crystal, method, distance between the Hf and F atoms of the reacting bond in the first reactant [Å], Mayer bond index for the Hf-F bond that reacts in the first reactant, Hirshfeld charge of Hf in the first reactant [e], length of the reacting H–N bond in the second reactant [Å], Mayer bond order in reactant 2 of the H–N bond involved in the reaction
the gas-phase protolysis HfF4 + (CH3)3CNH2 → Hf((CH3)3CNH)F3 + HF, ωB97X-D3(BJ), 1.90, 0.98, 1.07, 1.02, 0.99